{"compound": "CuFe2Ni5", "space_group": "Pmmm, No. 47", "method": "r2SCAN meta-GGA", "DOS within ~0.2 eV of E_F [states/eV per atom]": 0.536, "degree of spin polarisation around E_F [%]": -49.97, "highest spin moment of any atom [μB]": 3.224}
{"compound": "CuGaOSe", "space_group": "R3m, No. 160", "system": "6 GPa", "method": "WC", "DOS within ~0.2 eV of E_F [states/eV per atom]": 0.396, "Fermi-surface average of v_F [10⁵ m/s]": 3.036}